the reaction BHOC(CF3)(CHC(CF3)(O))* → BOC(CF3)(CHC(CF3)(O))* + H* on Ir(100) by harmonic transition-state theory on r2SCAN+rVV10//rev-vdW-DF2 (remark: the same calculation in rev-vdW-DF2 missed its lab check on barriers; the saddle is mainly another motion than the bond's breaking) -> decadic logarithm of the forward rate coefficient in s⁻¹ at 200 °C 12.2, decadic logarithm of the forward rate coefficient in s⁻¹ at 300 °C 12.3, decadic logarithm of the forward rate coefficient in s⁻¹ at 400 °C 12.3, log10 of the backward rate constant in site⁻¹ s⁻¹ at 300 °C and unit coverages 2.6
second transition state in the aqueous cleavage of the Hf-O bond of Hf(OSiH3)2(OH)-OSiH3 (a cluster model of a silicate of Hf) by HF2⁻, 3 further explicit waters, etchant at 1 mol/L, a path on which the metal first binds the new group; at this point: Hf-F forms by ωB97M-V/SMD//B3LYP-D4 -> Wiberg bond order between the central Hf and the leaving O 0.75, intrinsic atomic orbital (IAO) charge on the Hf center 1.72 e, IAO partial charge of the leaving oxygen atom -0.95 e, Wiberg index for the partially formed Hf-F bond 0.13
c-Si, pair made of platinum at a substitutional site and an interstitial carbon atom, net spin moment: 1 μB for charge +1, 0 μB for charge 0, metastable defect configuration for charge 0 by r2SCAN (remark: the same atoms are lower as another defect; a lower electronic state was found; such values missed their lab check) -> ΔE_rel at q = +1, initial geometry q = 0 0.07 eV, Huang–Rhys factor in charge state +1, starting from the geometry of charge state 0 2.6, effective phonon energy at charge +1, +1/0 configuration coordinate 26 meV, ΔE_rel at q = 0, initial geometry q = +1 0.07 eV, Huang–Rhys factor in charge state 0, starting from the geometry of charge state +1 2.5, effective phonon energy at charge 0, +1/0 configuration coordinate 26 meV
reaction Si2H6* → 2 SiH3* on Ni/Si-terminated NiSi(111) precovered with 1.9 (Cp) per nm², 1.54 nm² of surface per periodic cell by harmonic transition-state theory on rev-vdW-DF2 (remark: this method missed its lab check on clean surfaces' barriers; only an estimate, as no saddle converged) -> decadic logarithm of the forward rate coefficient in s⁻¹ at 200 °C 4.9, decadic logarithm of the forward rate coefficient in s⁻¹ at 300 °C 5.8, decadic logarithm of the forward rate coefficient in s⁻¹ at 400 °C 6.5, log10 of the backward rate constant in site⁻¹ s⁻¹ at 300 °C and unit coverages -6.2, log₁₀ of the reaction probability per gas-surface collision at 300 °C, without blocking by the layer -5.3